{"compound": "Ge", "space_group": "Fd3̄m, no. 227", "system": "Se substituting for Ge at the Lomer dislocation, Burgers vector 1/2⟨110⟩, line along ⟨110⟩, glide plane (001), core structure: 5/7 ring, one defect per 16.1 Å of line", "method": "DFT (r2SCAN)", "remark": "the crystal between the cell's cores is strongly sheared", "shortest interatomic distance from Se in the bulk crystal (charge state +2) [Å]": 2.61, "Löwdin charge of Se in the bulk, charge state +2 [e]": 0.06}